{"formula": "amorphous InGaZnO_x (In/Ga/Zn molar ratio 2/1/1)", "case": "In atom (with a share of the trapped electrons; neighbours O at 2.13, 2.19, 2.20, 2.27 and 2.37 Å; nearest metal In at 2.87 Å; 1.84 Å from the defect) at an O vacancy with one H 2.6 Å away (charge -1; as H on metal; the missing O was bonded to 3 In; the metals nearest to the vacant site are In at 1.7 Å, In at 1.8 Å, In at 2.3 Å, In at 3.1 Å and Ga at 3.4 Å)", "xc": "LAK on r2SCAN geometries", "remark": "such values missed their lab check, which had only other elements; a learned potential made the glass; it may ionize in a larger cell; metals trap two of the electrons, and in HSE06 such forms are almost never as stable as charge +1", "quadrupole coupling C_Q of ¹¹⁵In [MHz]": -243, "field-gradient asymmetry η": 0.69}
{"formula": "amorphous InGaZnO_x (In/Ga/Zn molar ratio 3/1/2)", "case": "In atom (with a share of the trapped electrons; neighbours O at 2.15, 2.17, 2.23 and 2.23 Å; nearest metal In at 2.78 Å; 4.21 Å from the defect) at interstitial H (charge -1; as a hydroxyl; nearest metals Ga at 2.3 Å, Zn at 2.5 Å, In at 2.6 Å, In at 2.8 Å and Zn at 2.8 Å)", "xc": "LAK on r2SCAN geometries", "remark": "such values missed their lab check, which had only other elements; a learned potential made the glass; it may ionize in a larger cell; metals trap two of the electrons, and in HSE06 such forms are almost never as stable as charge +1", "quadrupole coupling C_Q of ¹¹⁵In [MHz]": -244, "field-gradient asymmetry η": 0.57}
{"formula": "amorphous InGaZnO_x (In/Ga/Zn molar ratio 10/1/1)", "case": "In atom (bonded to 4 O; 3.67 Å from the defect) at an O vacancy with one H 3.1 Å away (charge -1; as H on metal; the missing O was bonded to 4 In; the metals nearest to the vacant site are In at 1.7 Å, In at 1.9 Å, In at 2.2 Å, In at 3.1 Å and In at 3.7 Å)", "xc": "DFT-r2SCAN", "remark": "such values missed their lab check, which had only other elements; a learned potential made the glass; it may ionize in a larger cell; metals trap two of the electrons, and in HSE06 such forms are almost never as stable as charge +1", "quadrupole coupling C_Q of ¹¹⁵In [MHz]": 107, "field-gradient asymmetry η": 0.87}
{"formula": "amorphous In-Zn-O with In:Zn = 1:2", "case": "In atom (with a share of the trapped electrons; neighbours O at 2.11, 2.21, 2.29 and 2.35 Å; nearest metal Zn at 2.64 Å; 1.54 Å from the defect) at an O vacancy (charge 0; the missing O was bonded to 2 In and 2 Zn; nearest metals In at 1.5 Å, Zn at 1.9 Å, Zn at 2.4 Å, In at 2.5 Å and Zn at 2.9 Å)", "xc": "HSE06 on r2SCAN geometries", "remark": "such values missed their lab check, which had only other elements; a learned potential made the glass; includes a lasting rearrangement of the glass", "quadrupole coupling C_Q of ¹¹⁵In [MHz]": -271, "field-gradient asymmetry η": 0.33}
{"formula": "amorphous InGaZnO_x (In/Ga/Zn molar ratio 3/2/1)", "case": "In atom (bonded to 6 O at 2.12 to 2.40 Å), no defects, quench #3", "xc": "HSE06 on r2SCAN geometries", "remark": "such values missed their lab check, which had only other elements; a learned potential made the glass", "quadrupole coupling C_Q of ¹¹⁵In [MHz]": 166}
{"formula": "amorphous In-Zn oxide (In:Zn = 2:1)", "case": "In atom (bonded to 6 O at 2.03 to 2.59 Å), defect-free, quenched sample 4", "xc": "HSE06 on r2SCAN geometries", "remark": "such values missed their lab check, which had only other elements; a learned potential made the glass", "quadrupole coupling C_Q of ¹¹⁵In [MHz]": -369}
{"formula": "amorphous InGaZnO_x (In/Ga/Zn molar ratio 4/1/1)", "case": "In atom (bonded to 6 O; to 7 O without the defect; 3.49 Å from the defect) at interstitial H (charge -1; as H on metal; nearest metals In at 1.9 Å, In at 2.0 Å, In at 2.7 Å, In at 2.9 Å and In at 3.5 Å)", "xc": "LAK on r2SCAN geometries", "remark": "such values missed their lab check, which had only other elements; a learned potential made the glass; usually not the lowest form at this charge", "quadrupole coupling C_Q of ¹¹⁵In [MHz]": -235}
{"formula": "amorphous InGaZnO_x (In/Ga/Zn molar ratio 4/2/3)", "case": "In atom (bonded to 4 O; 2.86 Å from the defect) at an O vacancy with one H 2.7 Å away (charge -1; as H on metal; the missing O was bonded to 1 In, 1 Ga and 1 Zn; the metals nearest to the vacant site are Zn at 1.8 Å, In at 1.8 Å, In at 2.8 Å, In at 2.9 Å and Ga at 3.1 Å)", "xc": "DFT-r2SCAN", "remark": "such values missed their lab check, which had only other elements; a learned potential made the glass; metals trap two of the electrons, and in HSE06 such forms are almost never as stable as charge +1", "quadrupole coupling C_Q of ¹¹⁵In [MHz]": 304, "field-gradient asymmetry η": 0.87}
{"formula": "amorphous InGaZnO_x (In/Ga/Zn molar ratio 1/3/6)", "case": "In atom (bonded to 6 O; 3.09 Å from the defect) at an O vacancy (charge +2; the missing O was bonded to 2 Ga and 1 Zn; nearest metals Ga at 1.8 Å, Zn at 1.9 Å, Ga at 2.7 Å, In at 3.1 Å and Zn at 3.1 Å)", "xc": "LAK on r2SCAN geometries", "remark": "such values missed their lab check, which had only other elements; a learned potential made the glass", "quadrupole coupling C_Q of ¹¹⁵In [MHz]": 339}
{"formula": "amorphous In-Ga-O with In:Ga = 2:1", "case": "In atom (bonded to 5 O; 3.98 Å from the defect) at an O vacancy (charge 0; the missing O was bonded to 2 In and 1 Ga; nearest metals Ga at 1.5 Å, In at 1.9 Å, In at 2.4 Å, In at 3.2 Å and Ga at 3.3 Å)", "xc": "HSE06 on r2SCAN geometries", "remark": "such values missed their lab check, which had only other elements; a learned potential made the glass; the sign means little, as η is near 1", "quadrupole coupling C_Q of ¹¹⁵In [MHz]": 319}
{"formula": "amorphous In-Zn-O with In:Zn = 1:1", "case": "In atom (bonded to 6 O; 2.51 Å from the defect) at an O vacancy with one H 4.1 Å away (charge -1; as H on metal; the missing O was bonded to 2 In and 2 Zn; the metals nearest to the vacant site are Zn at 1.6 Å, In at 1.8 Å, In at 2.5 Å, In at 3.1 Å and Zn at 3.3 Å)", "xc": "HSE06 on r2SCAN geometries", "remark": "such values missed their lab check, which had only other elements; a learned potential made the glass; metals trap two of the electrons, and in HSE06 such forms are almost never as stable as charge +1", "quadrupole coupling C_Q of ¹¹⁵In [MHz]": 126}
{"formula": "amorphous In-Ga-O with In:Ga = 1:2", "case": "In atom (bonded to 5 O at 2.09 to 2.19 Å), no defects, quench #8", "xc": "DFT-r2SCAN", "remark": "such values missed their lab check, which had only other elements; a learned potential made the glass", "quadrupole coupling C_Q of ¹¹⁵In [MHz]": 65, "field-gradient asymmetry η": 0.35}
{"formula": "amorphous InGaZnO_x (In/Ga/Zn molar ratio 1/4/1)", "case": "In atom (neighbours O at 2.18, 2.20, 2.21, 2.26 and 2.47 Å; H at 1.78 Å; nearest metal Zn at 3.24 Å; 1.78 Å from the defect) at an O vacancy holding two H (charge 0; as two H on metals; the missing O was bonded to 1 In, 1 Ga and 1 Zn; nearest metals Zn at 2.1 Å, Ga at 2.2 Å, In at 2.6 Å, Ga at 2.8 Å and Zn at 3.1 Å)", "xc": "HSE06 on r2SCAN geometries", "remark": "such values missed their lab check, which had only other elements; a learned potential made the glass", "quadrupole coupling C_Q of ¹¹⁵In [MHz]": -338, "field-gradient asymmetry η": 0.50}
{"formula": "amorphous In-Zn oxide (In:Zn = 5:1)", "case": "In atom (bonded to 5 O; to 6 O without the defect; 3.34 Å from the defect) at interstitial H (charge -1; as a hydroxyl; nearest metals In at 2.7 Å, In at 2.7 Å, In at 2.9 Å, In at 3.3 Å and In at 3.3 Å)", "xc": "DFT-r2SCAN", "remark": "such values missed their lab check, which had only other elements; a learned potential made the glass; metals trap two of the electrons, and in HSE06 such forms are almost never as stable as charge +1; includes a lasting rearrangement of the glass", "quadrupole coupling C_Q of ¹¹⁵In [MHz]": -249, "field-gradient asymmetry η": 0.83}
{"formula": "amorphous In-Ga-Zn oxide (In:Ga:Zn = 5:1:6)", "case": "In atom (bonded to 5 O; 3.45 Å from the defect) at an O vacancy (charge 0; the missing O was bonded to 3 In; nearest metals In at 1.5 Å, In at 2.2 Å, In at 2.6 Å, In at 3.5 Å and Zn at 3.5 Å)", "xc": "DFT-r2SCAN", "remark": "such values missed their lab check, which had only other elements; a learned potential made the glass; includes a lasting rearrangement of the glass", "quadrupole coupling C_Q of ¹¹⁵In [MHz]": -118, "field-gradient asymmetry η": 0.52}
{"formula": "amorphous In-Ga-O with In:Ga = 3:1", "case": "In atom (bonded to 5 O; 3.73 Å from the defect) at interstitial H (charge -1; as a hydroxyl; nearest metals In at 2.3 Å, In at 2.4 Å, In at 2.7 Å, In at 2.9 Å and In at 2.9 Å)", "xc": "HSE06 on r2SCAN geometries", "remark": "such values missed their lab check, which had only other elements; a learned potential made the glass; metals trap two of the electrons, and in HSE06 such forms are almost never as stable as charge +1", "quadrupole coupling C_Q of ¹¹⁵In [MHz]": 297}
{"formula": "amorphous InGaZnO_x (In/Ga/Zn molar ratio 2/1/3)", "case": "In atom (bonded to 5 O at 2.05 to 2.18 Å), no defects, quench #7", "xc": "DFT-r2SCAN", "remark": "such values missed their lab check, which had only other elements; a learned potential made the glass", "quadrupole coupling C_Q of ¹¹⁵In [MHz]": 159, "field-gradient asymmetry η": 0.15}
{"formula": "amorphous InGaZnO4 generated with a cooling rate of 3 K/ps", "case": "In atom (bonded to 5 O; 3.36 Å from the defect) at interstitial H (charge +1; as a hydroxyl; nearest metals Ga at 2.4 Å, Zn at 2.5 Å, In at 2.6 Å, In at 3.1 Å and Zn at 3.1 Å)", "xc": "DFT-r2SCAN", "remark": "such values missed their lab check, which had only other elements; a learned potential made the glass", "quadrupole coupling C_Q of ¹¹⁵In [MHz]": 213, "field-gradient asymmetry η": 0.78}
{"formula": "amorphous In-Ga-O with In:Ga = 1:1", "case": "In atom (bonded to 5 O and 1 H; to 6 O without the defect; 2.05 Å from the defect) at an O vacancy holding one H (charge +1; as H on metal; the missing O was bonded to 2 In and 2 Ga; nearest metals Ga at 1.6 Å, In at 2.2 Å, In at 2.3 Å, Ga at 2.6 Å and Ga at 3.6 Å)", "xc": "DFT-r2SCAN", "remark": "such values missed their lab check, which had only other elements; a learned potential made the glass", "quadrupole coupling C_Q of ¹¹⁵In [MHz]": -245, "field-gradient asymmetry η": 0.73}
{"formula": "amorphous In-Zn-O with In:Zn = 1:3", "case": "In atom (bonded to 5 O; 3.76 Å from the defect) at an O vacancy with one H 3.0 Å away (charge -1; as H on metal; the missing O was bonded to 1 In and 3 Zn; the metals nearest to the vacant site are Zn at 1.4 Å, Zn at 1.5 Å, In at 2.1 Å, Zn at 2.5 Å and Zn at 3.2 Å)", "xc": "HSE06 on r2SCAN geometries", "remark": "such values missed their lab check, which had only other elements; a learned potential made the glass; it may ionize in a larger cell; metals trap two of the electrons, and in HSE06 such forms are almost never as stable as charge +1; the sign means little, as η is near 1", "quadrupole coupling C_Q of ¹¹⁵In [MHz]": -141}
{"formula": "In2O3 with an amorphous structure", "case": "In atom (bonded to 5 O; 3.61 Å from the defect) at interstitial H (charge -1; as H on metal; nearest metals In at 1.9 Å, In at 2.0 Å, In at 2.8 Å, In at 3.3 Å and In at 3.6 Å)", "xc": "LAK on r2SCAN geometries", "remark": "such values missed their lab check, which had only other elements; a learned potential made the glass; usually not the lowest form at this charge", "quadrupole coupling C_Q of ¹¹⁵In [MHz]": 253}
{"formula": "amorphous In-Ga-Zn oxide (In:Ga:Zn = 3:1:1)", "case": "In atom (bonded to 6 O; 3.91 Å from the defect) at an O vacancy (charge +2; the missing O was bonded to 1 In and 2 Ga; nearest metals Ga at 2.1 Å, Ga at 2.2 Å, In at 2.8 Å, In at 3.4 Å and In at 3.5 Å)", "xc": "HSE06 on r2SCAN geometries", "remark": "such values missed their lab check, which had only other elements; a learned potential made the glass", "quadrupole coupling C_Q of ¹¹⁵In [MHz]": -197}
{"formula": "amorphous InGaZnO_x (In/Ga/Zn molar ratio 2/3/1)", "case": "In atom (bonded to 6 O; 3.41 Å from the defect) at an O vacancy holding two H (charge 0; as two H on metals; the missing O was bonded to 2 In and 2 Ga; nearest metals Ga at 2.2 Å, In at 2.3 Å, In at 2.4 Å, Ga at 2.5 Å and In at 3.4 Å)", "xc": "HSE06 on r2SCAN geometries", "remark": "such values missed their lab check, which had only other elements; a learned potential made the glass", "quadrupole coupling C_Q of ¹¹⁵In [MHz]": -200}
{"formula": "amorphous In-Ga-O with In:Ga = 1:5", "case": "In atom (bonded to 6 O; 3.61 Å from the defect) at interstitial H (charge -1; as H on metal; nearest metals In at 1.7 Å, Ga at 2.3 Å, Ga at 2.7 Å, Ga at 2.9 Å and Ga at 3.0 Å)", "xc": "DFT-r2SCAN", "remark": "such values missed their lab check, which had only other elements; a learned potential made the glass; usually not the lowest form at this charge; includes a lasting rearrangement of the glass", "quadrupole coupling C_Q of ¹¹⁵In [MHz]": -154, "field-gradient asymmetry η": 0.09}